Simulation summary

ferroelectric orthorhombic HfO2, Ti dopant on a Hf site (Ti_Hf), charge +2, spin 1, about C1 symmetry, nucleus: Hf with 7 O at 2.10 to 2.22 Å, 3.26 Å from the atom with the most spin by DFT-HSE06 (remark: hardly checked against measurements for such a metal; a lower, rearranged state exists; the electron may be partly the host's own; the isotropic part lacks core polarization) -> A_iso(¹⁷⁷Hf) -7.16 MHz, ¹⁷⁷Hf dipolar HFC A_dip (A∥ = A_iso + 2A_dip) -0.28 MHz
HfSiO4 (#141), Co dopant on a Hf site (Co_Hf), charge -3, spin 1, about C2v symmetry, nucleus: Hf with 8 O at 2.00 to 2.36 Å, 3.4 Å from the atom with the most spin, mean of 2 alike by DFT-HSE06 (remark: hardly checked against measurements for such a metal; the isotropic part lacks core polarization) -> A_iso(¹⁷⁷Hf) -0.91 MHz, ¹⁷⁷Hf dipolar HFC A_dip (A∥ = A_iso + 2A_dip) 0.13 MHz
ordered Hf0.5Zr0.5O2 (#7), Y-vacancy pair (Y_Zr–Va_O), polar orthorhombic phase, Hf and Zr in alternate (001) planes, charge +2, spin 1/2, on the O site with 1 Hf and 2 Zr at a mean 2.11 Å, about C1 symmetry, nucleus: Hf with 7 O at 2.05 to 2.22 Å, 2.14 Å from the atom with the most spin by r2SCAN on HSE06 geometries (remark: the isotropic part lacks core polarization) -> A_iso(¹⁷⁷Hf) -21.3 MHz, ¹⁷⁷Hf dipolar HFC A_dip (A∥ = A_iso + 2A_dip) 0.60 MHz